Calculated properties

Fe3Ir (#225); mBEEF; mean density of states in a window of roughly ±0.4 eV centred on E_F 0.561 states/eV per atom; spin polarization P close to the Fermi level -19.71 %; maximum spin magnetic moment on a single atom 3.004 μ_B
NaCrF6 (#225), point defect Ca_{Na}, 1 out of 4; v2-sregTM (remark: doubtful: the run may have ended in a false, metastable or unconverged electronic or spin state); mean density of states in a window of roughly ±0.4 eV centred on E_F 0.409 states/eV per atom
In2Al2N3Sb (#6), point defect Si_{N} (site 3 of 6), 1 out of 12; HSE12; mean density of states in a window of roughly ±0.4 eV centred on E_F 0.089 states/eV per atom
Y3CoAl3Si2 (#157), neutral point defect Co_{Si}, 27-atom host supercell; mBEEF; mean density of states in a window of roughly ±0.4 eV centred on E_F 0.386 states/eV per atom
bcc Fe (#229); DFT-r2SCAN; mean density of states in a window of roughly ±0.4 eV centred on E_F 0.754 states/eV per atom; spin polarization P close to the Fermi level -64.24 %; maximum spin magnetic moment on a single atom 2.795 μ_B [lab value: ordered moment = 2.2 μB (bcc, for Fe, 0 K, neutron diffraction)]
FePdSb4 (P21/c); DFT (LDA); mean density of states in a window of roughly ±0.4 eV centred on E_F 0.663 states/eV per atom
BaPtPd2Ga4 (#166), neutral point defect Pd_{Ga} (4-fold site), 32-atom host supercell; DFT-PBEsol; mean density of states in a window of roughly ±0.4 eV centred on E_F 0.386 states/eV per atom
NbAu2 (#191), point defect Pb_{Nb}, 1 out of 9; DFT-HSE06; mean density of states in a window of roughly ±0.4 eV centred on E_F 0.369 states/eV per atom
Ba4AgP (#10); AM05; mean density of states in a window of roughly ±0.4 eV centred on E_F 1.094 states/eV per atom
Sr4GaBi (C2/c), In substituting for Bi, 1 in 4; MGGAC; mean density of states in a window of roughly ±0.4 eV centred on E_F 0.568 states/eV per atom
A15 V3Ge (Pm-3n); DFT-PBEsol; mean density of states in a window of roughly ±0.4 eV centred on E_F 1.276 states/eV per atom
Ca2Pt3InGa4 (P-4m2), neutral Ga vacancy (site 3 of 3), 30-atom cell; DFT-PBEsol; mean density of states in a window of roughly ±0.4 eV centred on E_F 0.454 states/eV per atom
ZrTa2Nb3 (P4/mmm); DFT-r2SCAN; mean density of states in a window of roughly ±0.4 eV centred on E_F 1.387 states/eV per atom
La5InTe4 (I4/m); optB88-vdW; mean density of states in a window of roughly ±0.4 eV centred on E_F 0.484 states/eV per atom
Y2PtSi3 (#191), point defect Ge_{Si}, 1 out of 12; DFT-HSE06; mean density of states in a window of roughly ±0.4 eV centred on E_F 0.265 states/eV per atom
CaRh2Al2 (#129), neutral point defect V_{Rh} (5-fold site), 30-atom host supercell; MGGAC; mean density of states in a window of roughly ±0.4 eV centred on E_F 0.377 states/eV per atom
SrPdZnGa2 (#119), neutral point defect V_{Pd}, 25-atom host supercell; HISS; mean density of states in a window of roughly ±0.4 eV centred on E_F 0.387 states/eV per atom
TiMoSe4 (C2/m); rVV10; mean density of states in a window of roughly ±0.4 eV centred on E_F 0.656 states/eV per atom
RhSn2 (#140), point defect Hf_{Rh}, 1 out of 8; DFT-PBEsol; mean density of states in a window of roughly ±0.4 eV centred on E_F 0.423 states/eV per atom
Sr3Pd4Bi2Sb2 (P-3m1), Pb substituting for Bi, 1 in 8; DFT-r2SCAN; mean density of states in a window of roughly ±0.4 eV centred on E_F 0.325 states/eV per atom
TiTa3Mo4 (#123), point defect Hf_{Ta} (site 2 of 3), 1 out of 12; BEEF-vdW; mean density of states in a window of roughly ±0.4 eV centred on E_F 1.116 states/eV per atom
SrPd2GeP (#107); r²SCAN+SOC; mean density of states in a window of roughly ±0.4 eV centred on E_F 0.452 states/eV per atom
Au5In (P4/mmm), Zn substituting for Au (next to 9 Au and 1 In), 1 in 20; mBEEF; mean density of states in a window of roughly ±0.4 eV centred on E_F 0.330 states/eV per atom
ordered PdGa0.25Al0.75 (#146), neutral point defect V_{Pd} (13-fold site), 32-atom host supercell; DFT-HSE06; mean density of states in a window of roughly ±0.4 eV centred on E_F 0.248 states/eV per atom